| Formula | Space group | System | Method | Result |
|---|---|---|---|---|
| tetragonal HfNbPd intermetallic | P4/nmm | (100)-oriented surface, 6.8 Å film | DFT (PBEsol) | work function 3.65 eV |
| tetragonal Pd3Al intermetallic | I4/mcm | - | DFT (PBEsol) | density of states within about 0.4 eV of the Fermi level 0.584 states/eV per atom |